We ran r2SCAN on Zr-site B in baddeleyite (ZrO2) (charge -1, B relaxed off the site, like an interstitial beside a vacancy) and found that its B–O distance (6th to 7th nearest O among the neighbors of B and of its initial site) is 3.33 Å and its k_stretch(B–O) for the 6th–7th closest O to B among those adjacent to it or to its initial site is -0.6 eV/Å².
When Zn-site B in ZnO (charge +1) is calculated with HSE06, the d_NN(B–O) is 1.53 Å, the spring constant for stretching between boron and the closest oxygen atom is 4.9 eV/Å², the B–O distance (2nd to 4th nearest O atoms) is 1.54 Å and the B–O stretching force constant for the 2nd to 4th nearest O atoms is 3.6 eV/Å².